- Si(111) with one H on each top Si atom, etch step (*Si)SiI3 + H(g) → *Si• + SiHI3(g) (H• breaking the last Si-Si back bond), A = 1.15 nm² per surface cell: r2SCAN+rVV10 change in zero-point energy on adsorption, before reaction 0.02 eV, zero-point contribution to the reaction energy with reactants and products both at infinite separation 0.20 eV
- 4H-SiC (11-20) surface with the remaining sites H-covered, reaction N2(g) → N2* (addition to dangling bonds; one N atom bonds to each site) at two top atoms that surface each other across a trough (bare Si and bare C), lateral cell area of 1.07 nm²: r2SCAN+rVV10 (remark: one of the step's bonds has already formed) zero-point vibrational contribution to ΔE_ads in the pre-reaction state 0.09 eV
- (101) surface of α-cristobalite SiO2 with 4.9 Q³ silanols per nm², reaction O-SiH2I* + H → O-SiH2* + HI (ligand's removal by a hydrogen atom; following O-H* + SiH2I2 → O-SiH2I* + HI; the grafted Si is bonded to one O of the surface), lateral cell size 1.63 nm²: r2SCAN+rVV10 (remark: no other adsorption site was searched) ΔZPE_ads (pre-reaction state) 0.02 eV
- clean In2O3(111), bixbyite (D5_3) structure, ligand transfer O* + Htfac → O-H* + tfac* (tfac = trifluoroacetylacetonate), which hands tfac to a top In atom (originally bonded to 5 O), A = 1.78 nm² per surface cell: r2SCAN+rVV10 change in zero-point energy on adsorption, before reaction 0 eV, ΔZPE of reaction (separated reactants → product) 0.01 eV
- otherwise hydrogen-terminated silicon (001)-(2×1) with one antimony atom just below the adsorption site, reaction B2H6(g) → BH3* + BH3(g) (dissociative adsorption) at the two atoms of one dimer (bare Si and bare Si), lateral cell area of 2.36 nm²: r2SCAN+rVV10 zero-point vibrational contribution to ΔE_ads in the pre-reaction state 0.02 eV, ΔE_ZPE of the overall reaction, from separated reactants to separated products -0.19 eV
- F-terminated α-Al2O3(0001) (10.2 F/nm²), ligand transfer F* + Al(CH3)3 → CH3* + AlF(CH3)2, which hands CH3 to a top Al atom (originally bonded to 2 O and 2 F), A = 1.37 nm² per surface cell: r2SCAN+rVV10 (remark: the starting site has a lower form) change in zero-point energy on adsorption, before reaction 0.1 eV, zero-point contribution to the reaction energy with reactants and products both at infinite separation 0.01 eV
- uncovered monoclinic HfO2 (001), etch step *HfF2 + HF(g) → *HfF2-F + H (on 1 O) (HF splitting its H-F bond; once the site has reacted with 2 HF), A = 1.06 nm² per surface cell: r2SCAN+rVV10 (remark: the surface is metastable, as it has a lower form) change in zero-point energy on adsorption, before reaction 0.06 eV
- uncovered monoclinic ZrO2 (-111), etch step *ZrF + HF(g) → *ZrF-F + H (on 1 O) (HF splitting its H-F bond; once the site has reacted with 1 HF), A = 1.33 nm² per surface cell: r2SCAN+rVV10 change in zero-point energy on adsorption, before reaction 0.06 eV, ΔZPE of reaction (separated reactants → product) 0.11 eV
- bare (010) face of alpha-phase MoO3, ligand transfer O* + BF3 → O-BF2* + F*, which hands F to a top Mo atom (originally bonded to 6 O), A = 1.29 nm² per surface cell: r2SCAN+rVV10 (remark: the slab may be too thin) change in zero-point energy on adsorption, before reaction 0.02 eV
- β-Si3N4(10-10) with 4.5 NH2 and 4.5 NH per nm², etch step (*N)3Si(OH) + H2O(g) → (*N)2Si(OH)2 + *NH (H2O breaking the Si-N back bond), 1.32 nm² cell: r2SCAN+rVV10 vibrational zero-point correction to ΔE_ads of the unreacted molecule 0.08 eV
- Cl-covered Ge(001)-2×1, reaction SiH3(g) + Cl* → SiH3Cl(g) (abstraction by a radical) at a surface Ge atom, lateral cell area of 2.56 nm²: r2SCAN+rVV10 (remark: an electron probably moves on adsorption; the surface has already gained unpaired spins) zero-point vibrational contribution to ΔE_ads in the pre-reaction state 0.15 eV
- bare GaN(11-20) surface, reaction Mg(C5H5)2(g) → MgC5H5* + C5H5* (dissociative adsorption; MgC5H5 goes to the Ga atom and C5H5 to the N atom) at two top atoms that surface each other across a trough (bare Ga and bare N), lateral cell area of 1.14 nm²: r2SCAN+rVV10 zero-point vibrational contribution to ΔE_ads in the pre-reaction state -0.01 eV